First-principles data

formula, symmetry, functional, result
orthorhombic Ag2 S1 Se2 Sn1, Cmc21, HISS, electron band mass 0.15 m₀
cubic Ca2 Ni1 O6 Sb1, Fm-3m, GGA-PBEsol, Poisson's ratio (Voigt–Reuss–Hill average) 0.314; polycrystalline longitudinal sound velocity 7.139 km s⁻¹; transverse sound velocity v_t of the polycrystalline aggregate 3.716 km s⁻¹; Debye temperature (elastic) 550.6 K